Task: estimate the r²SCAN+D3(BJ) result for C5H5BrClN (Pca21, no. 29) (remark: doubtful).
Answer: directional harmonic mean hole mass ⟨1/m_h*⟩⁻¹ 4.459 mₑ

Task: estimate the LMBJ result for Zn3HgSSe3 (Pm).
Answer: directional harmonic mean hole mass ⟨1/m_h*⟩⁻¹ 0.480 mₑ